Simulation summary

Formula  System  Method  Remark  Mean displacement of the anion sublattice relative to the cation sublattice [angstrom]  Effective charge of an anion over its travel [e]
wurtzite GaN with La on 16.7% of the cation sites  (0001) film at 0% biaxial strain, one quasi-random Ga40La8N48 cell, uniform polarization reversal through the layered hexagonal structure  r²SCAN+rVV10  -  1.280  -2.97
polar Pca2₁ ZrO$_{2}$ containing Ca on 3.12% of cation sites together with compensating O-site vacancies on 1.56% of O sites  (001) layer under equibiaxial strain of -2%, one Zr$_{31}$CaO$_{63}$ special quasi-random cell, domain-wall-free polarization reversal through the tetragonal phase  r²SCAN+rVV10  -  0.559  -2.05
polar Pca2₁ HfO$_{2}$ containing B on 6.25% of cation sites together with compensating O-site vacancies on 1.56% of O sites  stress-free, one Hf$_{30}$B$_{2}$O$_{63}$ SQS, homogeneous ferroelectric reversal, oxygen shifting across the cation planes via the Pbcm phase  r²SCAN+rVV10  -  0.753  -2.02
polar orthorhombic (Pca21) Hf$_{0.5}$Zr$_{0.5}$O$_{2}$ with Ge on 6.25% of the cation sites  (111) layer under equibiaxial strain of 0%, one Hf$_{15}$Zr$_{15}$Ge$_{2}$O$_{64}$ special quasi-random cell, domain-wall-free polarization reversal through the tetragonal phase  r²SCAN+rVV10  -  0.483  -1.93
polar Pca2₁ Hf$_{0.5}$Zr$_{0.5}$O$_{2}$ containing Sc on 6.25% of cation sites together with compensating O-site vacancies on 1.56% of O sites  biaxially strained (-3%) (111) film, single Hf$_{15}$Zr$_{15}$Sc$_{2}$O$_{63}$ SQS, coherent polarization reversal by exchange of the polar and nonpolar spacer layers  r²SCAN+rVV10  -  0.584  -1.97
Hf$_{0.5}$Zr$_{0.5}$O$_{2}$ in the polar orthorhombic Pca2_1 structure with Al replacing 12.5% and Ti replacing 6.25% of the cations, charge-balanced by vacancies on 3.12% of the O sites  fully relaxed at zero stress, one Hf$_{13}$Zr$_{13}$Al$_{4}$Ti$_{2}$O$_{62}$ special quasirandom structure, uniform switching path that exchanges the polar and spacer layers  r²SCAN+rVV10  a more distorted form of the stress-free polar phase is lower  0.432  -1.95
polar orthorhombic (Pca21) Hf0.5Zr0.5O2  (111) film at -1% biaxial strain, one quasi-random Hf16Zr16O64 cell, uniform polarization reversal with oxygen crossing the cation planes, through Pbcm  r²SCAN+rVV10  -  0.673  -2.03
polar orthorhombic (Pca21) HfO$_{2}$ with Y on 12.5% of the cation sites and Ta on 12.5% of the cation sites  fully relaxed, one Hf$_{24}$Y$_{4}$Ta$_{4}$O$_{64}$ SQS, uniform switching through the tetragonal P4_2/nmc structure  r²SCAN+rVV10  -  0.568  -1.96
polar orthorhombic ZrO$_{2}$ containing Si on 3.12% of cation sites and uncompensated V_O on 3.12% of O sites  fully relaxed, one Zr$_{31}$SiO$_{62}$ SQS, uniform switching through the tetragonal P4_2/nmc structure  r²SCAN+rVV10  -  0.550  -1.96
polar orthorhombic (Pca21) HfO$_{2}$ with Lu on 3.12% of the cation sites and Ta on 3.12% of the cation sites  fully relaxed, one Hf$_{30}$LuTaO$_{64}$ SQS, uniform switching through the tetragonal P4_2/nmc structure  r²SCAN+rVV10  -  0.573  -1.95
wz-Al$_{0.75}$Sc$_{0.25}$N with a cation-site La concentration of 16.7%  (0001) film, -1% biaxial strain, Al$_{28}$Sc$_{12}$La$_{8}$N$_{48}$ SQS cell, homogeneous polarization switching via the h-BN-like structure  r²SCAN+rVV10  -  1.174  -2.94
Gd- and F-doped o-ZrO$_{2}$ (Pca2₁), Gd on 3.12% of cation sites and F on 1.56% of anion sites  fully relaxed at zero stress, one Zr$_{31}$GdO$_{63}$F special quasirandom structure, uniform switching path that exchanges the polar and spacer layers  r²SCAN+rVV10  -  0.570  -1.95
polar orthorhombic (Pca21) HfO2 with Y on 6.25% of the cation sites, Si on 3.12% of the cation sites and compensating vacancies on 1.56% of the O sites  stress-free, one quasi-random Hf29Y2SiO63 cell, uniform polarization reversal through the tetragonal structure  r²SCAN+rVV10  -  0.492  -1.95
ZrO$_{2}$ in the polar orthorhombic Pca2_1 structure with La replacing 6.25% and Si replacing 3.12% of the cations, charge-balanced by vacancies on 1.56% of the O sites  fully relaxed, one Zr$_{29}$La$_{2}$SiO$_{63}$ SQS, uniform switching through the tetragonal P4_2/nmc structure  r²SCAN+rVV10  -  0.440  -1.99
HfO$_{2}$ in space group Pca2₁ (No. 29)  stress-free, uniform polarization reversal with the polar and spacer layers swapping roles  r²SCAN+rVV10  -  0.572  -1.95
polar orthorhombic (Pca21) HfO$_{2}$ with Si on 6.25% of the cation sites  fully relaxed at zero stress, one Hf$_{30}$Si$_{2}$O$_{64}$ special quasirandom structure, uniform switching path that exchanges the polar and spacer layers  r²SCAN+rVV10  -  0.444  -1.92